PBEsol gives In substituting for Co in Ba2UCoO6 (Fm-3m) (1 in 4) a total magnetic moment per cell of 8.195 μ_B and a maximum spin magnetic moment on a single atom of 2.296 μ_B.
r2SCAN gives a neutral H monovacancy in BiGaRbH (P3m1) (36-site supercell) (remark: doubtful: the moment doesn't fit the electron count, so bands are partly filled on this k-mesh) a total magnetic moment per cell of 0.750 μ_B and a maximum spin magnetic moment on a single atom of 0.146 μ_B.
LDA gives Na on the Li site (site 2 of 2) in wurtz-kesterite SnCoLi2S4 (1 out of 8) a total magnetic moment per cell of 12 μ_B and a maximum spin magnetic moment on a single atom of 2.247 μ_B.
PBEsol gives Ag on the Sc site in wolframite-type TaScO4 (Ag doping level: 12.5%) a total magnetic moment per cell of 2 μ_B and a maximum spin magnetic moment on a single atom of 0.751 μ_B.
PBEsol+U predicts that Mn on the Zn site in Zn2CdMgO4 (Amm2) (1 out of 8) has a total magnetic moment per cell of 5 μ_B and a maximum spin magnetic moment on a single atom of 4.560 μ_B.
PBEsol+SOC gives Li on the Ta site in M-type TaYO4 (1 out of 8) a total magnetic moment per cell of 3.998 μ_B, a maximum spin magnetic moment on a single atom of 0.643 μ_B and a max. abs. orbital moment on a single atom of 0.006 μ_B.
r²SCAN+rVV10 predicts that neutral F at an interstitial site in NiMnBi2O6 (P21/c) (40-site supercell) has a total magnetic moment per cell of 19 μ_B and a maximum spin magnetic moment on a single atom of 2.707 μ_B.
r2SCAN gives Cd on the Li site in WLiFrO4 (I-4) (1 out of 4) a total magnetic moment per cell of 1 μ_B and a maximum spin magnetic moment on a single atom of 0.274 μ_B.
PBEsol gives a neutral S monovacancy (next to 3 Cr and 1 Zn) in Cr4ZnMnS8 (F-43m) (28-site supercell) a total magnetic moment per cell of 14 μ_B and a maximum spin magnetic moment on a single atom of 3.787 μ_B.
HSE06 gives Ni on the Pd site in a sheet of Pd2FeO6 (1 out of 8) a total magnetic moment per cell of 8 μ_B and a maximum spin magnetic moment on a single atom of 2.080 μ_B.
HSE06+D3(BJ) gives a neutral Se monovacancy (site 4 of 5) in Pt2Ti2Se5Te3 (P3m1) (36-site supercell) a total magnetic moment per cell of 0.469 μ_B and a maximum spin magnetic moment on a single atom of 0.206 μ_B.
r2SCAN gives Ag on the Si site in Zn2SiO4-II (1 out of 8) a total magnetic moment per cell of 3 μ_B and a maximum spin magnetic moment on a single atom of 0.758 μ_B.